According to r2SCAN with HSE06 band edges, a substitutional Pd impurity at the Al site (Pd_{Al}) in zinc-blende aluminium phosphide has a zero phonon line (hole capture at charge -1) of 1.22 eV, a relaxation energy (hole capture at charge -1) of 0.15 eV, a mean phonon energy (hole capture at charge -1) of 43 meV, a lower bound on the Huang Rhys factor (hole capture at charge -1) of 3.5, a classical barrier to nonradiative capture (hole capture at charge -1) of 1.90 eV and an emission width at 300 K (hole capture at charge -1) of 0.23 eV.
At the r²SCAN level, diffusion of interstitial B in Ta₂N (ditantalum nitride) [#162] (kick-out ground state (B substituting for N, the N ejected), highest-energy transition state for 2D diffusion within the (001) plane, 6 Ta neighbours of B) shows a Bader charge of B of -1.23 e and a Bader volume of B of 10.8 Å³.
At the r2SCAN+rVV10 level, a single antimony adatom on the bare NiSi(010) surface indexed in the Pnma setting with b as the smallest lattice parameter (remark: not checked against measurements; probably depends on the cell's size; the thin slab distorts; the surface is metastable, as it has a lower form) shows an adsorption energy from the free atom (negative if bound) of -3.848 eV.
According to ωB97M-V//ωB97X-D3(BJ), the gas-phase dissociative electron attachment e⁻ + La(NH2)(OEt)2 → La(OEt)2 + NH2⁻ (remark: not checked against measurements) has a thermochemical threshold energy at 0 K of 3.27 eV.
According to HSE06 on r2SCAN+rVV10 geometries, Ga-La co-doped wurtzite AlN with 12.5% Ga and 12.5% La on the cation sites (no applied stress, one quasirandom Al₃₆Ga₆La₆N₄₈ supercell, single-domain homogeneous reversal by way of the h-BN-type structure) has a computed band gap (at the transition state) of 2.86 eV.
At the GGA-PBEsol level, diffusion of the pair of substitutional Si and a vacancy on Ru sites along the Σ3 (112)[1-10] symmetric tilt grain boundary in CsCl-type RuAl (remark: not checked against measurements; the defect's lowest form includes an antisite, and might come apart; a path might leave an antisite behind) shows a migration barrier (along [1-10]) of 2.37 eV and a migration barrier (along [11-1]) of 2.86 eV.
At the optB88-vdW//rev-vdW-DF2 level, the reaction CoCp(CO)2* → Co(CO)2* + (Cp)* on Si-terminated CoSi2(111) precovered with 2.0 (Cp) per nm² (A = 1.49 nm²) (remark: the same calculation in rev-vdW-DF2 missed its lab check on clean surfaces' barriers; the layer rearranges into a higher form than its reference, and a lower one may exist; the search may have missed a lower arrangement of the layer; any barrier to entering the layer is left out; DFT didn't follow the whole path) shows an energy of the transition state relative to the gas-phase reactant of -0.30 eV.
According to HSE06-D3(BJ)//r2SCAN+rVV10, the reaction H* + H* → H2(g) (recombinative desorption) at two bonded surface atoms (Sc-H and N-H) on otherwise uncovered (10-10) surface of GaN (surface supercell of 1.32 nm²) (remark: r2SCAN+rVV10 missed its lab check on barriers) has an activation barrier of 0.98 eV, a reverse barrier (from the adsorbed products) of 0.23 eV and an overall barrier (largest rise from any state to a later one, desorption included) of 1.04 eV.